DFT results

SrWS4 (I4_1/a)
functional: r2SCAN
theoretical smallest direct gap: 1.505 eV

NiSiO3 (R-3), -2.25% uniaxial strain along [0001]
functional: MACE-MPA-0 (machine-learned potential)
lowest q = 0 optical phonon frequency ν_opt (minus sign if imaginary): 170.7 cm^-1

CaFeOTe (P2_1/m)
functional: PBEsol+DMFT
highest long-lived on-site d-electron moment in the paramagnetic (PM) phase: 3.766 μB
max. d-shell μ_inst: 3.801 μB

CdGa4Bi4Te (R3m), +3% biaxial strain in the (11-20) plane
functional: HSE06
atomic volume: 34.2 Å³/atom

GePb4C (Cm)
functional: r2SCAN
atomic volume: 30.1 Å³/atom

PtGe2 (Fm-3m), on the lattice of PtSn2
functional: rev-vdW-DF2
density of states within about 0.2 eV of the Fermi energy: 0.608 states/eV per atom

Cs3Rb3Au2Br4 (C2/m)
functional: WC
theoretical electronic band gap: 3.31 eV

LuSc2AlO6 (R3)
functional: r²SCAN+D3(BJ)-ATM
formation energy from the elements: -3.67 eV/atom

TaNbV3Al (R3m)
functional: optB88-vdW
theoretical electronic band gap: 0.00 eV

Zr4AgGa (I422), -2.4% uniaxial strain along [100]
functional: MACE-MPA-0 (machine-learned potential)
lowest q = 0 optical phonon frequency ν_opt (minus sign if imaginary): 52.96 cm^-1

EuPtAgGe2 (I-4m2)
functional: PBEsol
remark: not the ground state; without LO-TO splitting
ω_max(Γ): 242 cm^-1

C5P4 (R3c)
functional: r²SCAN+D3(BJ)
lowest q = 0 optical phonon frequency ν_opt (minus sign if imaginary): 32.62 cm^-1